Computed values

We ran r2SCAN+rVV10 on the reaction O-H* + O-TaCl4* → (O)2TaCl3* + HCl (later ligand exchange; following O-H* + TaCl5 → O-TaCl4* + HCl; the grafted Ta is bonded to one O and one OH of the surface) on non-crystalline SiO2 with 4.1 surface OH per nm² (1.45 nm² slab cell) (remark: one patch of a glass that a learned potential made; the saddle may be that of another motion) and found that its zero-point correction to the activation barrier is -0.11 eV.
We ran r2SCAN+rVV10 on the reaction GaCl3(g) → GaCl2* + Cl* (dissociative adsorption; GaCl2 goes to the Ga atom and Cl to the N atom) at two bonded surface atoms (bare Ga and bare N) on clean GaN(11-20) (1.14 nm² cell) (remark: its electronic state is in doubt) and found that its zero-point correction to the activation barrier (from the adsorbed state) is -0.06 eV and its zero-point correction to the transition-state energy (relative to the separated reactants) is -0.02 eV.
When the etch step (*Si)SiCl3 → *SiCl + SiCl2(g) (SiCl2 leaving; once the site has reacted with 2 HCl) on Si(111) covered by 1 ML Cl (one per top Si atom) (lateral cell area of 1.15 nm²) is calculated with r2SCAN+rVV10 (remark: includes the strain of a crowded layer), the zero-point correction to the activation barrier is -0.04 eV and the zero-point correction to the reaction energy (to the separated products) is -0.07 eV.
We ran r2SCAN+rVV10 on the reaction Ge2H6(g) → GeH3* + GeH3* (dissociative adsorption; GeH3 goes to the Si atom and GeH3 to the P atom) at the two atoms of one dimer (bare Si and bare P) on otherwise hydrogen-terminated Si(001) 2x1 surface (2.36 nm² slab cell) and found that its zero-point correction to the activation barrier (from the adsorbed state) is -0.07 eV, its zero-point correction to the transition-state energy (relative to the separated reactants) is -0.04 eV, its zero-point correction to the adsorption energy before reaction is 0.02 eV and its zero-point correction to the reaction energy (from the separated reactants to the product) is 0.03 eV.
We ran r2SCAN+rVV10 on the reaction Ga (second layer) + Si (top layer) → Ga (top layer) + Si (second layer) (direct exchange between the top two layers; the two bonded atoms swap places directly, with no adatom or vacancy to help) on clean Si(001)-2x1 with its in-plane lattice constant changed by −3.0% (2.22 nm² slab cell) and found that its zero-point correction to the activation barrier (from an intermediate) is -0.04 eV and its zero-point correction to the reaction energy is -0.01 eV.
When the reaction Ge (second layer) + Si (top layer) → Ge (top layer) + Si (second layer) (direct exchange between the top two layers; the two bonded atoms swap places directly, with no adatom or vacancy to help) on clean Si(001)-2x1 with its in-plane lattice constant changed by +3.0% (2.51 nm² slab cell) is calculated with r2SCAN+rVV10 (remark: a bare dimer is flat rather than buckled in some state; a structure isn't fully relaxed; on this stretched face a flat dimer may be lower; other bonds change too), the zero-point correction to the activation barrier is -0.04 eV.
When the etch step (*N)2SiF2 + H2O(g) → (*N)SiF2(OH) + *NH (H2O breaking the Si-N back bond; once the site has reacted with 1 HF; the site also has a dative bond to *NH2) on OH/NH-terminated β-Si3N4(0001) (6.0 OH/nm², 6.0 NH/nm²) (periodic slab with a lateral area of 1.50 nm²) is calculated with r2SCAN+rVV10 (remark: the surface is metastable, as it has a lower form), the zero-point correction to the activation barrier (from the adsorbed state) is -0.09 eV, the zero-point correction to the transition-state energy (relative to the separated reactants) is 0.01 eV, the zero-point correction to the adsorption energy before reaction is 0.1 eV and the zero-point correction to the reaction energy (from the separated reactants to the product) is 0.12 eV.
We ran r2SCAN+rVV10 on the reaction SiCl4 → SiCl3* + Cl* (dissociative adsorption) on clean Ru(0001) (1.01 nm² slab cell) and found that its zero-point correction to the activation barrier (from the adsorbed state) is -0.02 eV, its zero-point correction to the transition-state energy (relative to the separated reactants) is -0.01 eV and its zero-point correction to the adsorption energy before reaction is 0.01 eV.
When the reaction O-H* + SiMe3(NMe2) → O-SiMe3* + HNMe2 (first ligand exchange) on TiN(111), with a full layer of O in the places of the next N, and H on one O in three (0.93 nm² slab cell) is calculated with r2SCAN+rVV10 (remark: the saddle covers only a later part of the step), the zero-point correction to the activation barrier (from an intermediate) is 0.02 eV and the zero-point correction to the transition-state energy (relative to the separated reactants) is 0.02 eV.
We ran r2SCAN+rVV10 on the reaction SiH2Cl* + H* → SiH2* + HCl(g) (elimination from an adsorbed fragment; the group's Cl leaves with the other site's H, and its Si atom bonds to that site) at an atom of a step's edge and a top atom bonded to it (C-SiH2Cl and Si-H) on H-precovered 4H-SiC(0001) surface with bilayer steps, bare only where the reaction needs open sites (2.62 nm² slab cell) and found that its zero-point correction to the activation barrier (from the start of the path) is -0.15 eV.
We ran r2SCAN+rVV10 on the etch step *OH + *OH → *O + H2O(g) (H2O forming from OH and a neighbouring OH; once the site has reacted with 2 HF) on clean (0001) facet of α-Al2O3 (lateral cell area of 1.37 nm²) (remark: the initial surface may have a lower form) and found that its zero-point correction to the activation barrier is -0.05 eV and its zero-point correction to the reaction energy (to the separated products) is -0.16 eV.
We ran r2SCAN+rVV10 on the reaction Zn(C2H5)2(g) → ZnC2H5* + C2H5* (dissociative adsorption) at the two atoms of one dimer (bare As and bare As) on clean GaAs(001)-c(4×4)β (the dimer is the middle one of its block, 1.28 nm² cell) (remark: other bonds change too; the saddle covers only part of the step) and found that its zero-point correction to the activation barrier (from the adsorbed state) is -0.04 eV and its zero-point correction to the transition-state energy (relative to the separated reactants) is -0.03 eV.
When the etch step *ZrF5 + HCl(g) → *ZrF5-Cl + H (on 1 O) (HCl splitting its H-Cl bond) on fluorinated monoclinic ZrO2(-111), with 18.0 F per nm² (periodic slab with a lateral area of 1.33 nm²) is calculated with r2SCAN+rVV10 (remark: the surface is metastable, as it has a lower form), the zero-point correction to the activation barrier (from the adsorbed state) is 0.05 eV, the zero-point correction to the transition-state energy (relative to the separated reactants) is 0.10 eV and the zero-point correction to the adsorption energy before reaction is 0.05 eV.
We ran r2SCAN+rVV10 on the etch step (*Ge)(*GeH)2GeH + HCl(g) → (*Ge)(*GeH)2GeCl + H2(g) (HCl replacing H) on Ge(110) with a monolayer of H (one on each outermost Ge atom) (periodic slab with a lateral area of 1.36 nm²) and found that its zero-point correction to the activation barrier (from the adsorbed state) is -0.03 eV, its zero-point correction to the transition-state energy (relative to the separated reactants) is -0.01 eV, its zero-point correction to the adsorption energy before reaction is 0.02 eV and its zero-point correction to the reaction energy (from the separated reactants to the separated products) is -0.08 eV.